1. SiH2(NEt2)2 adsorbed on bare hexagonal La2O3(0001), non-dissociative adsorption, θ = 0.62 nm⁻²: r2SCAN+rVV10 shortest N-La bond length between adsorbate and surface 2.90 angstrom, shortest Si-O bond length between adsorbate and surface 1.69 angstrom, largest Si-H bond length change upon adsorption 0.108 angstrom, largest Si-N bond length change upon adsorption 0.080 angstrom, largest C-N bond length change upon adsorption 0.016 angstrom